Computed values

At the r²SCAN level, RbPbI2Br (Pmmm, No. 47) (pressure: 3 GPa) (remark: doubtful) shows a mean electron mass of 0.23 electron masses.
According to r2SCAN+rVV10+SOC, AgYF2I2 (R3m, No. 160) (remark: doubtful) has a mean electron mass of 0.57 electron masses.